Computed values

- Ga4Co2Zr3 (space group P-6), neutral Co-on-Ga antisite defect (Co(Ga)) (12-fold site), simulation box of 27 atoms: PBEsol density of electronic states g(E) within roughly 0.4 eV on either side of the Fermi level 0.669 states/eV per atom, spin polarization P close to the Fermi level -4.94 %, total spin moment per cell 1.153 μ_B, largest atomic spin magnetic moment 0.940 μ_B
- TlFe2S2 (space group I4/mmm), neutral S-on-Tl antisite defect (S(Tl)), simulation box of 25 atoms: BLYP density of electronic states g(E) within roughly 0.4 eV on either side of the Fermi level 0.470 states/eV per atom
- NbHf2S3Te3 (space group P3m1), Bi at the Te position (Bi(Te)) (site 2 of 3), 1 of 12 replaced: OFR2 density of electronic states g(E) within roughly 0.4 eV on either side of the Fermi level 0.446 states/eV per atom
- IrAgCuBr6 (space group R3): LDA density of electronic states g(E) within roughly 0.4 eV on either side of the Fermi level 0.836 states/eV per atom, spin polarization P close to the Fermi level -9.58 %, largest atomic spin magnetic moment 0.205 μ_B
- PtSbS (space group P213), neutral Sb vacancy defect (Vac(Sb)), simulation box of 24 atoms: PBEsol density of electronic states g(E) within roughly 0.4 eV on either side of the Fermi level 0.455 states/eV per atom
- Co2Ga3 (space group P-3m1): LDA density of electronic states g(E) within roughly 0.4 eV on either side of the Fermi level 0.738 states/eV per atom
- AlAu (space group P4/nmm), neutral Au vacancy defect (Vac(Au)), simulation box of 32 atoms: PBEsol density of electronic states g(E) within roughly 0.4 eV on either side of the Fermi level 0.261 states/eV per atom
- Ru2LaBaGe2 (space group P4mm): r²SCAN density of electronic states g(E) within roughly 0.4 eV on either side of the Fermi level 0.612 states/eV per atom
- SnYMg14 (space group P-6m2), neutral Mg vacancy defect (Vac(Mg)) (next to 10 Mg and 2 Y), simulation box of 32 atoms: LDA density of electronic states g(E) within roughly 0.4 eV on either side of the Fermi level 0.540 states/eV per atom
- Zr2NiSi3 (space group Fmmm), Sc substituting for Zr (next to 2 Ni and 10 Si), 1 in 8: PBEsol density of electronic states g(E) within roughly 0.4 eV on either side of the Fermi level 0.318 states/eV per atom
- InZn2AgSc4 (space group R-3m), Hg at the Zn position (Hg(Zn)), 1 of 8 replaced: M06-SX density of electronic states g(E) within roughly 0.4 eV on either side of the Fermi level 0.447 states/eV per atom
- Sc6Sb2As3Te (space group C2/m), neutral Te-on-As antisite defect (Te(As)) (site 1 of 2), simulation box of 36 atoms: HSE06 density of electronic states g(E) within roughly 0.4 eV on either side of the Fermi level 0.249 states/eV per atom
- AlPtMg (space group Pnma), neutral Mg vacancy defect (Vac(Mg)), simulation box of 24 atoms: r²SCAN density of electronic states g(E) within roughly 0.4 eV on either side of the Fermi level 0.346 states/eV per atom
- Bi5InCa2 (space group I4/mmm), neutral In-on-Bi antisite defect (In(Bi)) (next to 8 Bi and 4 Ca), simulation box of 32 atoms: TM density of electronic states g(E) within roughly 0.4 eV on either side of the Fermi level 0.495 states/eV per atom
- CrZr2HfN4 (space group I-4m2), neutral Zr-on-Hf antisite defect (Zr(Hf)), simulation box of 32 atoms: HSE06 density of electronic states g(E) within roughly 0.4 eV on either side of the Fermi level 0.236 states/eV per atom, spin polarization P close to the Fermi level 18.30 %, total spin moment per cell 12.7 μ_B, largest atomic spin magnetic moment 3.074 μ_B
- AlWN2 (space group P3m1), neutral Al vacancy defect (Vac(Al)) (site 1 of 2), simulation box of 32 atoms: r²SCAN+SOC density of electronic states g(E) within roughly 0.4 eV on either side of the Fermi level 0.263 states/eV per atom
- TiScN (space group Pnma): r²SCAN density of electronic states g(E) within roughly 0.4 eV on either side of the Fermi level 0.726 states/eV per atom
- Fe3Si (space group Fm-3m), Bi substituting for Fe (next to 8 Fe), 1 in 24: PBEsol density of electronic states g(E) within roughly 0.4 eV on either side of the Fermi level 0.897 states/eV per atom, spin polarization P close to the Fermi level 27.27 %, total spin moment per cell 31.59 μ_B, largest atomic spin magnetic moment 2.564 μ_B
- Al4Nb2La (space group I4/mmm): TM density of electronic states g(E) within roughly 0.4 eV on either side of the Fermi level 0.720 states/eV per atom
- Al5Cu2Ag (space group Cm): BEEF-vdW density of electronic states g(E) within roughly 0.4 eV on either side of the Fermi level 0.285 states/eV per atom
- AgPdRb2F6 (space group I4/mmm), neutral Ag self-interstitial (Ag(i)), simulation box of 30 atoms: r²SCAN density of electronic states g(E) within roughly 0.4 eV on either side of the Fermi level 0.174 states/eV per atom
- Zn2EuGe2 (space group I4/mmm): HSE06 density of electronic states g(E) within roughly 0.4 eV on either side of the Fermi level 0.264 states/eV per atom, spin polarization P close to the Fermi level 18.78 %, largest atomic spin magnetic moment 6.978 μ_B
- YLaPS (space group R3m), Te at the S position (Te(S)), 1 of 7 replaced: r²SCAN+SOC density of electronic states g(E) within roughly 0.4 eV on either side of the Fermi level 0.352 states/eV per atom
- cubic Laves phase Cr2Ta: MS-B86bl density of electronic states g(E) within roughly 0.4 eV on either side of the Fermi level 0.973 states/eV per atom
- B20 MnSi: N12 density of electronic states g(E) within roughly 0.4 eV on either side of the Fermi level 0.787 states/eV per atom, spin polarization P close to the Fermi level -23.19 %, largest atomic spin magnetic moment 0.926 μ_B; vs lab value: ordered moment 0.4 μB (cubic B20, for Mn, helimagnetic ordered state)
- TaNbSi3C5 (space group P3m1), N at the C position (N(C)) (site 3 of 5), 20% N substitution: r²SCAN density of electronic states g(E) within roughly 0.4 eV on either side of the Fermi level 0.284 states/eV per atom
- AlCuPt2 (space group I4/mmm), neutral Pt-on-Cu antisite defect (Pt(Cu)), simulation box of 32 atoms: r²SCAN-L density of electronic states g(E) within roughly 0.4 eV on either side of the Fermi level 0.270 states/eV per atom
- SnGaY2Ge (space group Cm): PBEsol density of electronic states g(E) within roughly 0.4 eV on either side of the Fermi level 0.499 states/eV per atom, shear modulus (VRH average) 36.71 GPa, polycrystalline Young's modulus (Hill) 94.72 GPa, energy of mixing ΔE_mix (reference states: Y2GaGe2 and Y2GaSn2, both in space group Immm) 19.85 meV atom⁻¹, Poisson's ratio νH in the Hill approximation 0.290, polycrystalline P-wave velocity 4.409 km/s
- Zn3Sr4Si (space group Pmm2), neutral Zn vacancy defect (Vac(Zn)) (site 3 of 3), simulation box of 32 atoms: r²SCAN density of electronic states g(E) within roughly 0.4 eV on either side of the Fermi level 0.701 states/eV per atom
- ordered Mg3In0.5Al0.5 (space group P4/mmm): HISS density of electronic states g(E) within roughly 0.4 eV on either side of the Fermi level 0.354 states/eV per atom
- AlRhRuSi (space group F-43m), neutral Al vacancy defect (Vac(Al)), simulation box of 32 atoms: HSE06 density of electronic states g(E) within roughly 0.4 eV on either side of the Fermi level 0.113 states/eV per atom
- Zr3N2S (space group P63/mmc), C at the S position (C(S)), 1 of 6 replaced: r²SCAN density of electronic states g(E) within roughly 0.4 eV on either side of the Fermi level 0.346 states/eV per atom